Simulation summary

orthorhombic HfIrSi₂ in #31 | PET-OMat-S (machine-learned potential) | formation energy from the elements: -0.66 eV atom⁻¹
Sc2InO in R-3m | WC | mean atomic volume: 16.5 Å³/atom